Calculated properties

Q: What does r²SCAN give for Au<sub>5</sub>Ca<sub>2</sub>Zn<sub>4</sub> [Immm, #71]?
A: The first-neighbor distance r(Au–Zn) is 2.56 Å and the first-neighbor distance r(Ca–Zn) is 3.19 Å.

Task: estimate the r²SCAN result for TiPd8Sb2 [Immm].
Answer: calculated fundamental gap including spin–orbit effects 0.00 eV

Task: estimate the r2SCAN+U result for kagome-staircase Ni<sub>3</sub>O<sub>8</sub>V<sub>2</sub>.
Answer: EFG tensor eigenvalue V<sub>zz</sub> for V -2.06 ×10²¹ V/m², V-site field-gradient asymmetry parameter 0.66, magnitude of the V quadrupole coupling constant 2.58 MHz and highest-frequency V NQR line 0.528 MHz

Q: What does r²SCAN give for AlLa<sub>2</sub>O<sub>6</sub>Sc [P2<sub>1</sub>/c, #14]?
A: The magnitude of the Sc quadrupole coupling constant is 3.23 MHz, the highest-frequency Sc NQR line is 0.682 MHz, the EFG tensor eigenvalue V<sub>zz</sub> for Al is -0.23 ×10²¹ V/m², the Al-site field-gradient asymmetry parameter is 0.57, the magnitude of the Al quadrupole coupling constant is 0.816 MHz and the highest-frequency Al NQR line is 0.232 MHz.

Task: estimate the r²SCAN result for BaIrTeO6 [P312].
Answer: barium 5p occupation number per atom 5.9, barium 5p band centre (filled states only, valence band top at zero) -11.73 eV, iridium 5d occupation number per atom 6.7, iridium 5d band centre (filled states only, valence band top at zero) -3.36 eV, tellurium 5s occupation number per atom 0.8 and tellurium 5s band centre (filled states only, valence band top at zero) -10.44 eV

Q: What does r2SCAN+rVV10 give for CuScSnTe3 [Cmcm]?
A: The electron m* (∥ b) is 0.38 m_e, the electron mass parallel to the a-axis is 0.43 m_e and the effective electron mass in the c direction is 0.44 m_e.

Q: What does r2SCAN+rVV10 give for LaSb<sub>3</sub>Sr<sub>3</sub> [Cc, #9]?
A: The G is 26.1 GPa, the E-modulus is 64.6 GPa, the Poisson's ratio is 0.24, the crystal density is 5.27 g/cm3, the modulus of hydrostatic compression is 40.9 GPa and the universal anisotropy index (5G_V/G<sub>R</sub> + K<sub>V</sub>/K<sub>R</sub> − 6) is 0.27.

Task: estimate the r²SCAN result for Mn2Pd8Sn [C2/m].
Answer: net magnetic moment μ 0.0 μB/atom

Q: What does r2SCAN+U give for VPO4 [Pnma]?
A: The first-neighbor distance r(P–O) is 1.51 Å and the first-neighbor distance r(V–O) is 1.92 Å.

Task: estimate the r²SCAN result for PtRhSb<sub>4</sub> [P2<sub>1</sub>/c, #14].
Answer: ΔE<sub>f</sub> -0.5 eV/atom

Q: What does r2SCAN+rVV10 give for Ra3As2S8 [P-3m1]?
A: The arsenic 4s occupation number per atom is 1.4, the arsenic 4s band centre (filled states only, valence band top at zero) is -12.99 eV, the arsenic 4p occupation number per atom is 2.8, the sulfur 3p occupation number per atom is 4.9 and the sulfur 3p band centre (filled states only, valence band top at zero) is -1.81 eV.

Q: What does r2SCAN+rVV10 give for K(H2SeO3)(HSeO3) [P21/c]?
A: The G is 15.9 GPa, the E-modulus is 38.7 GPa, the Poisson's ratio is 0.21, the crystal density is 3.25 g/cm3, the modulus of hydrostatic compression is 21.8 GPa and the universal anisotropy index (5G_V/G<sub>R</sub> + K<sub>V</sub>/K<sub>R</sub> − 6) is 0.82.
In experiments on K(H2SeO3)(HSeO3) (I, Pbcn), the density is 3.08 g/cm³ (298 K, X-ray).

Task: estimate the r²SCAN result for Cr<sub>6</sub>MnV<sub>2</sub> [C2/m, #12].
Answer: fractional change in magnetic moment per fractional change in volume 1.77 and modulus of hydrostatic compression 112 GPa

Task: estimate the r²SCAN result for ScCrPd4Ga2 [P4/mmm].
Answer: first-neighbor distance r(Cr–Pd) 2.73 Å, first-neighbor distance r(Pd–Ga) 2.73 Å and first-neighbor distance r(Sc–Pd) 2.75 Å

Task: estimate the r²SCAN result for Ge<sub>2</sub>LaPdSr [C2/m, #12].
Answer: electronic DOS at the Fermi energy 0.54 per eV per atom

Task: estimate the r²SCAN result for As<sub>2</sub>MnTi [P-3m1, #164].
Answer: magnitude of the Mn quadrupole coupling constant 25.4 MHz, highest-frequency Mn NQR line 7.62 MHz, EFG tensor eigenvalue V<sub>zz</sub> for As 1.31 ×10²¹ V/m², As-site field-gradient asymmetry parameter 0.00, magnitude of the As quadrupole coupling constant 9.89 MHz and highest-frequency As NQR line 4.94 MHz